According to PBEsol+U, an ultrathin sheet of NiClBr (double layer, interlayer rotation 180°, Cl at the Ni top site) has a magnetic moment per atom of 0.67 μ_B/atom. According to DFT-LDA, NiMnCd2S4 (P3m1) ((2,2) superlattice) has a magnetic moment per atom of 0.71 μ_B/atom.